formula, symmetry, system, method, remark, result
Ge2N4Si, R3m, "neutral O interstitial defect, 28-atom simulation cell", DFT-PBEsol, -, computed largest energy gap near the Fermi level 1.243 eV; computed gap between the highest occupied and lowest unoccupied levels 1.243 eV
ordered Ge0.75Si0.25, C2/m, "(100) facet, H-capped slab of thickness 6.5 Å", MACE-MPA-0 (machine-learned potential), -, surface formation energy with respect to the bulk and H2 molecules 0.267 J/m²
Na2AuAs, Cmcm, "neutral Au vacancy, 32-atom cell, from the pure elements", MACE-MPA-0 (machine-learned potential), -, ΔEf 1.06 eV
C (carbon), R-3m, "2D slab, 4-layer", rVV10, doubtful; without LO-TO splitting, highest optical phonon frequency at Γ 1552 cm-1
AsNi4P2S4Sb, P1, -, DFT-PBE, -, computed Eg 0.00 eV
MgZrO3 (magnesium zirconate), R3c, "(11-20) facet, 10.7 Å thick layer", DFT-PBE, -, mean distance to the closest neighbouring atom 2.017 Å; slab thickness d between the centres of the outermost atoms 9.936 Å; shortest nearest-neighbor distance 1.892 Å
HgTe, F-43m, "(110) surface, 11.5 Å film", PET-OMat-S (machine-learned potential), -, γ_surf 0.10 J/m²
nickeline (nickel arsenide), P63/mmc, "(11-20) facet, 5.5 Å thick layer", DFT-PBE, -, E_vac − EF 4.82 eV
dolomite C2CaMgO6, R-3, "Al-on-C substitution, on 1 of 8 sublattice sites", vdW-DF-C09, -, net magnetic moment of the simulation cell (spin only) 1 μB; maximum site-projected spin moment 0.298 μB
NaLuS2, R-3m, "Cd substituting for Na, 1 in 7", DFT-r2SCAN, -, computed largest energy gap near the Fermi level 2.463 eV; computed gap between the highest occupied and lowest unoccupied levels 0.000 eV
ordered W0.5Mo0.5Si2, C2/m, "(100) facet, 11.7 Å thick layer", DFT-PBEsol, -, γ_surf 2.73 J/m²
CdNi2Pb, P-6m2, -, DFT-PBEsol, doubtful: it includes the strain energy of another functional's geometry, formation energy from the elements 0.01 eV per atom